interstitial O near the interface of amorphous SiO$_{2}$ on amorphous InGaZnO$_{4}$ (model 2), 1.1 Å into the amorphous SiO2 from interface 2, bonded to 1 In + 1 O at charge +1, bonded to 3 In at charge -2 by HISS (remark: one site in one model; a metastable level in HSE06; the glass itself may hold the carrier; includes a wider rearrangement of the stack; the defect moves or rebonds away from this site; not converged with the cell's size; the same calculation in HSE06 missed its lab check) => 0/-1 trap level above the valence band edge of amorphous InGaZnO$_{4}$ 2.74 eV
Zn on Hf's site near the interface of amorphous HfO2 on amorphous InGaZnO4, 2.6 Å into the amorphous HfO2 from interface 2, at a site bonded to 6 O by HSE06 (remark: one site in one model; a metastable level; includes a wider rearrangement of the stack; this method missed its lab check) => 0/-1 trap level above the valence band edge of amorphous InGaZnO$_{4}$ 2.00 eV, thermodynamic transition level (0/-1), energy below the conduction band minimum of amorphous InGaZnO$_{4}$ 0.62 eV, 0/-1 trap level above the valence band edge of amorphous HfO$_{2}$ 1.54 eV, thermodynamic transition level (0/-1), energy below the conduction band minimum of amorphous HfO$_{2}$ 4.01 eV
defect complex of an oxygen vacancy and an added nitrogen atom near the a-Al$_{2}$O$_{3}$/a-InGaZnO$_{4}$ heterointerface, 5.1 Å into the amorphous Al2O3 from interface 2 by HISS (remark: one site in one model; the defect moves or rebonds away from this site; a nearby site is lower; a lower state of another sort isn't counted; includes a wider rearrangement of the stack; an unsure charge correction; the same calculation in HSE06 missed its lab check) => +5/+4 trap level above the valence band edge of amorphous InGaZnO$_{4}$ 1.73 eV, +4/0 trap level above the valence band edge of amorphous InGaZnO$_{4}$ 2.80 eV